- Ba2LaAlTe5 [Cmc21]: r²SCAN+rVV10 maximum phonon frequency 345 cm⁻¹, maximum longitudinal phonon frequency at the Gamma point 345 cm⁻¹, mean phonon frequency 108 cm⁻¹, Debye characteristic temperature from the first moment of the phonon spectrum 207 K, largest phonon band gap 59 cm⁻¹, energy of zero-point lattice vibrations 20.1 meV per atom
- F6NiRh [R-3, #148]: r²SCAN+U maximum phonon frequency 658 cm⁻¹, maximum longitudinal phonon frequency at the Gamma point 658 cm⁻¹, mean phonon frequency 309 cm⁻¹, Debye characteristic temperature from the first moment of the phonon spectrum 592 K, largest phonon band gap 48 cm⁻¹, energy of zero-point lattice vibrations 57.4 meV per atom
- Cu2GeSTe3Zn [Cm, #8]: r²SCAN+rVV10 (remark: may be too low, without LO-TO splitting) maximum phonon frequency 318 cm⁻¹
- LiRbS [P4/nmm, #129]: r²SCAN maximum phonon frequency 424 cm⁻¹, maximum longitudinal phonon frequency at the Gamma point 424 cm⁻¹, mean phonon frequency 190 cm⁻¹, Debye characteristic temperature from the first moment of the phonon spectrum 364 K, largest phonon band gap 28 cm⁻¹, energy of zero-point lattice vibrations 35.3 meV per atom
- CaS4Tm2 [Pnma, #62]: r²SCAN maximum phonon frequency 343 cm⁻¹, maximum longitudinal phonon frequency at the Gamma point 343 cm⁻¹, mean phonon frequency 189 cm⁻¹, Debye characteristic temperature from the first moment of the phonon spectrum 363 K, largest phonon band gap 0 cm⁻¹, energy of zero-point lattice vibrations 35.2 meV per atom
- AgGaTeS [Cc]: r²SCAN+rVV10 maximum phonon frequency 363 cm⁻¹, maximum longitudinal phonon frequency at the Gamma point 363 cm⁻¹, mean phonon frequency 154 cm⁻¹, Debye characteristic temperature from the first moment of the phonon spectrum 295 K, largest phonon band gap 51 cm⁻¹, energy of zero-point lattice vibrations 28.6 meV per atom
- MnTa2O6 [P42/mnm]: r²SCAN+U maximum phonon frequency 882 cm⁻¹, mean phonon frequency 356 cm⁻¹, Debye characteristic temperature from the first moment of the phonon spectrum 683 K, largest phonon band gap 29 cm⁻¹, energy of zero-point lattice vibrations 66.2 meV per atom, c_V(298 K) 0.335 J/(g K)
- scheelite-type SrMoO4 [I41/a]: r²SCAN maximum phonon frequency 917 cm⁻¹, maximum longitudinal phonon frequency at the Gamma point 917 cm⁻¹, mean phonon frequency 359 cm⁻¹, Debye characteristic temperature from the first moment of the phonon spectrum 690 K, largest phonon band gap 376 cm⁻¹, energy of zero-point lattice vibrations 66.9 meV per atom [lab value: Debye temperature = 252 K (scheelite, from elastic constants)]